Fe5 Ni1 Pd2 Pt2 (P4mm) by DFT-HSE06 => computed band gap 0.00 eV
Mo2 Nb1 W1 (100) (Immm), 11.1 Å thick by HISS => computed band gap 0.00 eV
Ba2Sr2SnS5 (Cm) by DFT (LDA) (remark: doubtful: the cell and its end members may not have kept one structure) => energy of mixing from Sr4SnS5 and Ba4SnS5 in the I4/m structure 10.82 meV/atom
Ag1 Al3 Sc4 (Pmmm), Ag_Al× defect (site 1 of 2), 32-atom host supercell by DFT-HSE06 => density of states within about 0.4 eV of the Fermi level 0.493 states/eV per atom
S2 Sb5 Se5 (C2/m) by DFT-PBEsol => formation energy -0.20 eV/atom
Bi1 Cu7 O12 (Im-3), V_Cu× defect (4-fold site), 40-atom host supercell, chemical potentials taken from the elemental phases by DFT-r2SCAN => formation energy 5.18 eV
BaCaSn (Pnma), (001) surface, 4.8 Å film by DFT-r2SCAN => surface energy 0.47 J/m2
2H-WSe₂, Fe_W defect, site fraction 1/8 by r²SCAN+rVV10 => net spin moment of the cell 2 μB, largest spin moment on one atom 2.542 μB
ordered MoS₁.₅Te₀.₅ (Pmc2₁), 2D form, layer number N = 1 by rVV10 => formation energy -0.66 eV/atom
Al3 Mg2 Rh1 (R-3m), Co_Rh defect, site fraction 1/4 by r²SCAN+rVV10 => density of states within about 0.4 eV of the Fermi level 0.358 states/eV per atom
N2 P1 Sn1 Zr4 (11-20) (P-6m2), 8.3 Å thick by DFT-r2SCAN => density of states within about 0.2 eV of the Fermi level 0.496 states/eV per atom
MgGeN2 (I-42d), (110) surface, 5.0 Å film by DFT-r2SCAN => surface energy 1.95 J/m2